reaction Ru(cymene)(chd)* → Ru(cyclo[C(CH(CH3)2)CHCHC(CH2)CHCH])(chd)* + H* on Ru(0001) precovered with 5.7 NH per nm², 1.59 nm² cell, chd: 1,3-cyclohexadiene, cymene: p-cymene by rev-vdW-DF2 (remark: this method missed its lab check on clean surfaces' barriers) -> activation energy (E_a) relative to the adsorbed reactant state 0.63 eV
an interstitial H2 molecule in amorphous InGaZnO4 (cooled at 3 K/ps), Fermi level at the conduction band minimum, against H2 gas by HISS (remark: a learned potential made the glass; not checked against measurements) -> site-to-site scatter (one standard deviation) of formation energies beside voids, with H2 remaining whole in charge state 0 0.07 eV
AlMe2Cl adsorbed on β-Si3N4(0001) with 6.0 Cl and 6.0 NH per nm², coverage 0.67 per nm², intact by ωB97M-V//r2SCAN+rVV10 (remark: not checked against measurements; at best metastable, as a reacted form is lower in r2SCAN+rVV10) -> ΔE_ads relative to ½ [Al(CH3)2Cl]2(g) 0.22 eV
Mg in place of one Mo atom 4.4 Å below the Mo(110) surface by rev-vdW-DF2 -> height of the magnesium atom over the uppermost atoms of the pristine surface -4.38 Å, distance of Mg from the ideal lattice position 0.01 Å, distance between Mg and the closest Mo atom 2.77 Å, Bader charge of the magnesium atom 1.47 e, max. host atom displacement 0.05 Å
Sr4In2N [I41/amd], r2SCAN structure by LAK + Boltzmann transport with a constant mean free path (remark: not checked against measurements) -> orbital MR (B ⊥ I, Bλ = 100 T nm, three-axis average) 3.7 %, orbital MR (B ⊥ I, Bλ = 1000 T nm, three-axis average) 100 %, orbital Δρ_∥/ρ_0 averaged over three axes at Bℓ = 100 T·nm 0.78 %, orbital Δρ_∥/ρ_0 averaged over three axes at Bℓ = 1000 T·nm 6.4 %
rutile GeO2 [P42/mnm, #136], interstitial hydrogen (H_i), net charge +1 e by r2SCAN (remark: such values missed their lab check) -> initial-state O 1s core-level shift ΔE_B with respect to the perfect crystal for the atom at 1.0 Å from the defect centre 2.05 eV, initial-state O 1s core-level shift ΔE_B with respect to the perfect crystal for the atom at 1.9 Å from the defect centre 0.50 eV, initial-state chemical shift of the O 1s binding energy with respect to the defect-free host, averaged over 2 atoms located 2.1 Å from the center of the defect 0.39 eV, initial-state Ge 2p core-level shift ΔE_B with respect to the perfect crystal for the atom at 2.3 Å from the defect centre 0.52 eV, initial-state chemical shift of the O 1s binding energy with respect to the defect-free host, averaged over 2 atoms located 2.3 Å from the center of the defect 0.37 eV, initial-state chemical shift of the Ge 2p binding energy with respect to the defect-free host, averaged over 2 atoms located 2.4 Å from the center of the defect 0.59 eV
reaction SiH3I(a) → SiH3(a) + I(a) on δ-Ni2Si(100), Ni termination, b < a < c axis convention by RPBE//rev-vdW-DF2 (remark: it probably has a faster way to split) -> activation energy (E_a) relative to the adsorbed reactant state 0.34 eV, transition-state energy relative to the gas-phase reactant -1.04 eV
Si [Fd-3m, #227], ordered alloy with Ti substituting for 1 of 16 Si atoms, electrically neutral F-43m cell of Si15Ti, tensile test along [111], fully relaxed apart from the imposed strain by r2SCAN -> length of the most stretched Si–Si bond at 0% tensile strain 2.376 Å, length of the most stretched Si–Si bond at 1% tensile strain 2.391 Å, length of the most stretched Si–Si bond at 2.5% tensile strain 2.416 Å, length of the most stretched Si–Si bond at 5% tensile strain 2.460 Å, length of the most stretched Si–Si bond at 7.5% tensile strain 2.512 Å, length of the most stretched Si–Si bond at 10% tensile strain 2.571 Å
monoclinic HfO2 [P21/c, #14], interstitial iridium (Ir_i), μ_tot(q = +4) = 1 μB, μ_tot(q = +3) = 0 μB by HISS + one-dimensional multiphonon theory with HSE06 coupling (remark: an unsure charge correction; the host also self-traps holes; the repulsion is overstated; such values missed their lab check badly, and real capture can be far faster) -> direct multiphonon hole capture cross-section at 300 K, charge state +3 3.2e-22 cm²
monoclinic ZrO2, gallium incorporated on the zirconium sublattice (GaZr), -1 charge state, excluding phonon scattering by free carriers, isotropic average by HSE06 (partly with r2SCAN force constants) + T-matrix and Boltzmann transport (remark: the same calculation in r2SCAN missed its lab check on dopants that give free carriers; the defect's scattering is probably a little low; the host's anharmonic force constants fit less well than usual) -> defect density required to reduce the lattice thermal conductivity by 10% at 300 K 6.5e+19 cm^-3
splitting of chemisorbed WO2F into adsorbed WOF and an oxygen adatom on Si-terminated WSi2(112) with the tetragonal structure by r2SCAN+rVV10//rev-vdW-DF2 (remark: the same calculation in rev-vdW-DF2 missed its lab check; the saddle has no imaginary mode on a rigid slab; the surface itself rearranges; the barrier may be too low, as DFT didn't follow the whole path) -> activation energy (E_a) relative to the adsorbed reactant state 1.24 eV
substitutional defect C_Se in an unsupported InSe sheet one monolayer thick by r2SCAN+rVV10 -> thermodynamically stable charge state with the Fermi level at mid-gap 0.00 e
Ar–Cs pair (neutral atoms, isolated), lowest state found, head-on (180° c.m. scattering), c.m. energies by scalar-relativistic MP2 (remark: not checked against measurements) -> internuclear separation at closest approach for E = 1 eV 2.642 Å, internuclear separation at closest approach for E = 3 eV 2.313 Å, internuclear separation at closest approach for E = 10 eV 1.933 Å, internuclear separation at closest approach for E = 30 eV 1.569 Å, internuclear separation at closest approach for E = 100 eV 1.190 Å, internuclear separation at closest approach for E = 300 eV 0.877 Å
low-cristobalite SiO2 (101) facet terminated by single silanols at 4.9/nm², O atom (in C2H6AlO3; bonded to H and O; donating an H bond to O) of the adsorbed product of the step O-AlMe2* + O3 → O-AlMe(CH2-OOOH)* (earlier: AlMe3 monomer binds at O-H and loses Me as CH4), 0.61 nm⁻² coverage by HSE06 ΔSCF on r2SCAN+rVV10 geometries (remark: its lab check passed, but had no case like this; the product may have lower forms; less sure, as electrons probably drifted into a level that the hole pulls down) -> binding energy E_b of the oxygen 1s level with respect to the vacuum level of the surface without adsorbates (calibrated to one measured line) 539.16 eV, O 1s CLS relative to the substrate component 1.21 eV
Si0.5Ge0.5(100)-(2×1), with one H on each dimer atom, reaction GeH4 → GeH3* + H* (opening one of the surface's Si-Ge bonds), 1.22 nm² cell by r2SCAN+rVV10 (remark: one random arrangement of the alloy) -> Ge-Ge separation at the saddle point (bond formed in the reaction) 3.62 Å, H–Si separation at the saddle point for the bond that forms 1.72 Å, d_TS(Ge–H) of the bond cleaved in the reaction 1.60 Å, d_TS(Ge–Si) of the bond cleaved in the reaction 3.55 Å, lower bound on the magnitude of the imaginary vibrational frequency at the transition state 97 cm⁻¹
Ge, hydrogen–indium defect pair (H_i–In_Ge), at the measured lattice, charge 0, Cs symmetry, local vibrational mode: the 2nd highest of 3 by r2SCAN (remark: the cell may be too small) -> harmonic vibrational frequency 690 cm⁻¹, vibrational wavenumber in the harmonic approximation using a cell with 64 sites and a single k point 698 cm⁻¹, ω_harm (defect H → D) 502 cm⁻¹
10-cation-layer free-standing (11-20) slab of hexagonal wurtzite GaN (P63mc), 1 H2O(ads) per side per cell, cell area 29 Å² by one-shot HSE06 on r2SCAN+rVV10 orbitals and geometries (remark: not checked against measurements; sensitive to the arrangement of H; the k-mesh can miss a band edge) -> electron affinity from the bulk CBM, averaged over both surfaces 4.32 eV
3C-SiC, phosphorus incorporated on the silicon sublattice (PSi), defect charge +1, carrier-phonon scattering not included by r2SCAN + T-matrix and Boltzmann transport (remark: this method missed its lab check on dopants that give free carriers; the defect's scattering is probably a little low) -> defect density required to reduce the lattice thermal conductivity by 10% at 300 K 2.6e+20 cm^-3
N on O's site in amorphous Ga-Zn oxide (Ga:Zn = 2:1), at an O site originally bonded to Ga at 1.87 Å, Ga at 1.90 Å, Ga at 1.94 Å by DD-PBE0 (remark: a learned potential made the glass; not checked against measurements, and a related check on crystals missed; one site in one model) -> ΔE for filling V_O with ½N2 (q = 0 → -1, E_F = E_CBM, negative if favorable) -2.12 eV, ΔE for filling V_O with ½N2 (q = +2 → -1, E_F = E_CBM, negative if favorable) -4.53 eV
gas-phase dissociative ionization e⁻ + AlMe3(OH2) → AlMe3 + H2O⁺ + 2 e⁻ by CCSD(T)//ωB97X-D3(BJ) (remark: not checked against measurements) -> 0 K thermochemical threshold energy 13.20 eV
Al9Ni2Ba [P6/mmm, #191], r2SCAN-relaxed structure by HSE06 + Boltzmann transport with a constant relaxation time (remark: the same calculation in r2SCAN missed its lab check on Hall coefficients for a constant mean free path; a component's sign depends on the scattering that is assumed) -> weak-field ordinary Hall coefficient at 295 K with the magnetic field along the a axis 4.98 ×10⁻¹⁰ m³/C, low-field ordinary Hall coefficient R_H at 295 K for B ∥ c 2.77 ×10⁻¹⁰ m³/C, ordinary Hall effect (OHE) coefficient averaged over orientations at 295 K (weak field, negative for electrons) 4.24 ×10⁻¹⁰ m³/C
413 MAX phase Ti4AlN3, r2SCAN-relaxed structure by HSE06 + Boltzmann transport with a constant mean free path (remark: not checked against measurements) -> orbital MR (B ⊥ I, Bλ = 100 T nm, three-axis average) 4.9 %, orbital MR (B ⊥ I, Bλ = 1000 T nm, three-axis average) 130 %, orbital Δρ_∥/ρ_0 averaged over three axes at Bℓ = 100 T·nm 1.2 %, orbital Δρ_∥/ρ_0 averaged over three axes at Bℓ = 1000 T·nm 21 %
gas-phase ligand exchange Ir(MeCp)(chd) + AlCl3 → Ir(chd)Cl + Al(MeCp)Cl2, chd: 1,3-cyclohexadiene by ωB97X-D3(BJ) -> distance between the newly bonded Ir and Cl atoms in the first product 2.24 Å, Ir-Cl Mayer BO (bond formed, product 1) 0.96, first product's Hirshfeld charge on iridium 0.15 e, r(Al–C) for the bond formed in the second product 2.19 Å, Mayer bond order of the new Al-C bond in the second product 2.15, partial atomic charge of aluminum in the second product (Hirshfeld method) 0.46 e
ScCl3 [R-3, #148] by r2SCAN+rVV10//rev-vdW-DF2 (remark: not checked against measurements; has imaginary modes; counts from a magnetic state of an element, which rev-vdW-DF2 finds nonmagnetic) -> ΔE_f -2.51 eV atom⁻¹ [lab value: formation enthalpy = -900.8 kJ/mol]